- ordered Hf$_{0.75}$Zr$_{0.25}$O$_2$ (#111), (001)-plane biaxial strain: -2.25%, cell clamped out of plane: r2SCAN average distance from each atom to its closest neighbor 2.039 Å, d$_{min}$(Zr–first shell) 2.054 Å, distance from Zr to its farthest first-shell neighbor 2.054 Å
- Nb$_6$As$_5$P (#5), (001)-plane biaxial strain: +3%, cell clamped out of plane: PBEsol average distance from each atom to its closest neighbor 2.597 Å, d$_{min}$(As–first shell) 2.602 Å, distance from As to its farthest first-shell neighbor 2.704 Å
- tetragonal NbRu, +2.4% [110] uniaxial strain, lateral dimensions fixed: PBEsol average distance from each atom to its closest neighbor 2.724 Å, d$_{min}$(Ru–first shell) 2.724 Å, distance from Ru to its farthest first-shell neighbor 3.367 Å
- InNbN$_2$Br$_2$, 2D form: PBEsol average distance from each atom to its closest neighbor 2.262 Å, thickness d from the bottommost to the topmost atom 5.928 Å, cell length a 3.586 Å, b lattice parameter 3.922 Å, average In-site bond length (4 nearest neighbors) 2.275 Å